Computed values

We ran SevenNet-0 (machine-learned potential) on zirconium titanium palladium silicide (ZrTi2PdSi4) (Pm) and found that its shear modulus (Hill average) is 43.49 GPa, its Young's modulus (Hill average) is 117.1 GPa and its Poisson's ratio (Hill average) is 0.346.